Formula, Case, Method, Remark, Result
gas-phase reaction Si(CH3)3(N(CH3)2) + Si(OOH)(OSiH3)3 → Si(CH3)3(OOSi(OSiH3)3) + HN(CH3)2, second reactant: a molecular model of a hydroperoxide; surface modeled: silica, ωB97M-V//ωB97X-D3(BJ), "not checked against measurements; part of the path wasn't followed, so the barrier may be higher", "ΔH‡ (298 K, singlet path, vs. separated reactants) -9.2 kJ/mol"
aqueous [Pb(H2PO4)(H2O)4]⁺, "roughly square pyramidal, singlet, ligand bound by 1 phosphoryl O, protonated at phosphoryl O ×2; ligand, in any protonation state: phosphate", ωB97M-V/SMD//B3LYP-D4 with no outer waters, -, Wiberg bond order from Pb to the ligand's phosphoryl O 0.34; lowest Pb–O(H2O) WBI 0.20; largest Pb–O(water) Wiberg bond index 0.22
amorphous Si3N4 with 4.3×10¹⁴ cm⁻² NH2 and 4.3×10¹⁴ cm⁻² NH, "MoO2Cl2 adsorbed on a full inhibitor layer of butyltrihydroxysilane (bound by Si(nBu)(OH)3 + NH2* → SiC4H11O3* + NH3; 3.4 per nm²), 1.16 nm² cell", transition-state theory on ωB97M-V//r2SCAN+rVV10, not checked against measurements; one patch of a glass that a learned potential made; the slab has a lower form; with estimated vibrations, common logarithm of k_des in s⁻¹ for the molecularly adsorbed species leaving intact at 250 °C 11.4; common logarithm of k_des in s⁻¹ for the molecularly adsorbed species leaving intact at 400 °C 12.9
"antipolar orthorhombic (Pbca) ZrO2 with Sr on 6.25% of the cation sites and compensating vacancies on 3.12% of the O sites, with the dopants filling adjacent cation planes in turn, normal to the polar phase's b axis", "stress-free, Zr30Sr2O62 cell", r2SCAN+rVV10, not checked against measurements, "min(apc, bpc, cpc) 5.047 angstrom; second-longest pseudocubic lattice parameter 5.142 angstrom; longest pseudocubic lattice parameter 5.289 angstrom"
fragmentation pathway [CuFCl]⁺ → CuCl + [F]⁺ (gas phase), -, ωB97M-V//ωB97X-D3(BJ), not checked against measurements; a ground state's spin is unsure, energy of dissociation at 0 K 9.10 eV
polar orthorhombic (Pca21) ZrO2 with Ba on 3.12% of the cation sites and compensating vacancies on 1.56% of the O sites, "(001) film at +3% biaxial strain, one quasi-random Zr31BaO63 cell, uniform polarization reversal with the polar and spacer layers swapping roles", LDA, not checked against measurements, total energy change on polarization reversal with the dopant configuration frozen 16.6 meV per formula unit; Ps = ΔP/2 along the c axis 41.3 μC cm⁻²
C49 ZrSi2, -, PBEsol + Boltzmann transport, the same calculation in r2SCAN missed its lab check, ρph along the a axis at 673 K 34.7 uOhm cm; b-axis phonon-limited resistivity at 673 K 81.8 uOhm cm; ρph along the c axis at 673 K 29.4 uOhm cm; direction-averaged phonon-limited resistivity at 673 K 40.0 uOhm cm
bare GaN(10-10), "reaction HfCl4 → HfCl3* + Cl* (dissociative adsorption), 0.99 nm² cell", transition-state theory on rev-vdW-DF2//r2SCAN+rVV10, r2SCAN+rVV10 missed its lab check on barriers, "log k (base 10, s⁻¹) referenced to the adsorbed state, T = 100 °C 9.2; log k (base 10, s⁻¹) referenced to the adsorbed state, T = 200 °C 10.0; log k (base 10, s⁻¹) referenced to the adsorbed state, T = 300 °C 10.6; log k (base 10, s⁻¹) referenced to the adsorbed state, T = 400 °C 10.9"